Computed values

[rev-vdW-DF2] α-cristobalite SiO2(101) with 4.9 single silanols per nm², band of the bend of OH bonded to Si (mixed with the motion of the slab's own bonds; Si-O stretch of OH bonded to Si; the higher in wavenumber of 2 such; 3 modes per cell) at the reacting site before the step O-H* + Mo(NtBu)2(NMe2)2 → O-Mo(NtBu)2(NMe2)* + HNMe2, 1.6 nm² cell (remark: such values missed their lab check in r2SCAN+rVV10): harmonic wavenumber (intensity-weighted mean) = 969 cm-1
[rev-vdW-DF2] Si(110) slab with H atoms on the remaining surface sites, band of the bend of SiH bonded to three Si (4 modes per cell) at the reacting site after the step SiH3Cl(g) → SiH3* + Cl* (at two bonded surface atoms (bare Si and bare Si)), cell covering 1.3 square nanometres (remark: the product may have lower forms): harmonic wavenumber (intensity-weighted mean) = 617 cm-1